First-principles data

| compound | space group | system | method | remark | net spin on the atom (in its Voronoi cell) [electrons] |
|---|---|---|---|---|---|
| monoclinic ZrO2 | P21/c | F on O's site next to N on O's site, charge +1, spin 1/2, on the O site with 3 Zr at a mean 2.09 Å and the O site with 3 Zr at a mean 2.09 Å, about C1 symmetry, nucleus: F with 3 Zr at 2.17 to 2.35 Å, part of the defect, 2.6 Å from the atom with the most spin | HSE06 | this charge is never the stable one | 0.000 |